Calculated properties

Al(CH3CH(CH2)CH3)(dmap) adsorbed on Al/Cu-terminated η2-CuAl(001) (axes b < c < a) (dmap: 1-dimethylamino-2-propoxide) was studied in rev-vdW-DF2, where its shortest bond from adsorbate Al to surface Al equals 2.56 Å, its shortest bond from adsorbate O to surface Al equals 1.90 Å, its Al-C bond length within the adsorbate equals 2.00 Å, its longest C-C bond length within the adsorbate equals 1.54 Å, its Al-O bond length within the adsorbate equals 1.88 Å and its C-O bond length within the adsorbate equals 1.45 Å. AlH3(N(CH3)3) adsorbed on Al-terminated D023-ZrAl3(110) was studied in rev-vdW-DF2 (remark: some starts fell apart, so it may be short-lived), where its shortest bond from adsorbate Al to surface Al equals 2.72 Å, its shortest bond from adsorbate Al to surface Zr equals 2.82 Å, its shortest bond from adsorbate H to surface Al equals 1.70 Å, its Al-N bond length within the adsorbate equals 2.11 Å, its C-N bond length within the adsorbate equals 1.49 Å and its longest Al-H bond length within the adsorbate equals 1.99 Å.